Calculated properties

Formula	System	Method	Remark	Result
SiH2I adsorbed on Ni/Si-terminated NiSi(111) precovered with 1.7 CH2CHCH2 per nm²	1.16 nm² cell	rev-vdW-DF2	-	net atoms-in-molecules (AIM) charge of the adsorbate -0.16 e; adsorption-induced work function change 0.34 eV; upper end of the adsorbate's harmonic vibrational spectrum 2135 cm-1
SiIN(CH3)2/MoSi2(110) (tetragonal phase, Mo/Si-terminated)	-	rev-vdW-DF2	an adsorbate has partly split; some starts fell apart, so it may be short-lived	net atoms-in-molecules (AIM) charge of the adsorbate -0.42 e; work-function difference between the surface with and without the adsorbate, one adsorbate per 1.25 nm² -0.07 eV; upper end of the adsorbate's harmonic vibrational spectrum 2991 cm-1
NH3 adsorbed on Rh(211) precovered with 1.7 (EtCp) per nm²	1.78 nm² cell	rev-vdW-DF2	-	net atoms-in-molecules (AIM) charge of the adsorbate 0.14 e; adsorption-induced work function change -0.26 eV; upper end of the adsorbate's harmonic vibrational spectrum 3448 cm-1
adsorbed AlH(CH2CHCH2) on Al-terminated NiAl(100)	-	rev-vdW-DF2	some starts fell apart, so it may be short-lived	net atoms-in-molecules (AIM) charge of the adsorbate -1.99 e; work-function difference between the surface with and without the adsorbate, one adsorbate per 1.0 nm² -0.14 eV; upper end of the adsorbate's harmonic vibrational spectrum 2937 cm-1
H2O2 adsorbed on Mo(110) precovered with 12.5 CO per nm²	1.12 nm² cell	rev-vdW-DF2	-	net atoms-in-molecules (AIM) charge of the adsorbate 0.02 e; adsorption-induced work function change -0.02 eV; upper end of the adsorbate's harmonic vibrational spectrum 3358 cm-1
atomic N adsorbed on bare rutile GeO2(110)	coverage 0.93 per nm²	r2SCAN+rVV10	-	net QTAIM charge of the adsorbate -0.23 e; ΔE_vac on adsorption 0.06 eV; size of the Hirshfeld-partitioned spin moment on the adsorbed species 0.82 μ_B
H2O adsorbed on Si-terminated PtSi(011) (axes b < a < c) with 7.6 O per nm² adsorbed beforehand	1.58 nm² surface supercell	rev-vdW-DF2	the surface itself rearranges; the layer rearranges into a lower form than its reference; the layer has a lower arrangement that the search missed; may include a further rebuilding of the surface	net atoms-in-molecules (AIM) charge of the adsorbate -0.03 e; adsorption-induced work function change -0.24 eV; upper end of the adsorbate's harmonic vibrational spectrum 3522 cm-1
DMATMS/Au(111) adsorption system with a bare substrate surface	molecular adsorption, coverage 0.86 nm⁻²	r2SCAN+rVV10	the real surface's reconstruction is left out	net QTAIM charge of the adsorbate 0.12 e; work function change upon adsorption -0.98 eV